First-principles data

We ran the study of adsorption in HSE06+D4 (starting from r²SCAN's structures) on the (023) facet of Y$_3$Mg$_2$Pd$_3$ (Cmcm) and found that its adsorption energy E$_{ads}$ of CH$_3$ calculated using HSE06 with the D4 dispersion correction is -0.02 eV.
We ran the study of adsorption in HSE06+D4 (starting from r²SCAN's structures) on the (010) facet of Ho$_2$NiSi$_3$ (Fmmm) and found that its adsorption energy E$_{ads}$ of CH$_3$ calculated using HSE06 with the D4 dispersion correction is -0.36 eV.
When the (100) facet of Pd$_6$Se (Pnma) is calculated with the study of adsorption in HSE06+D4 (starting from r²SCAN's structures) (remark: on one of two sides that nearly tie), the adsorption energy E$_{ads}$ of CH$_3$ calculated using HSE06 with the D4 dispersion correction is 0.37 eV and the HSE06-D4 adsorption energy of C relative to that of CH$_3$ is 0.24 eV.